First-principles data

reaction Rh(hfac)(CO)2* → Rh(hfac)(CO)* + CO* on Rh(111), hfac: hexafluoroacetylacetonate | rev-vdW-DF2 | length of the breaking Rh-C bond in the transition state 2.93 Å | magnitude of the TS imaginary frequency with the slab atoms held fixed 157 cm⁻¹ | net Bader charge of the adsorbate at the transition state -0.85 e | ZPE correction to the forward barrier -0.03 eV